{"compound": "cubic aluminum arsenide", "system": "Cl interstitial (Cl_{i})", "method": "HSE06", "minimum Cl–Al interatomic distance in charge state +1 [Å]": 2.17}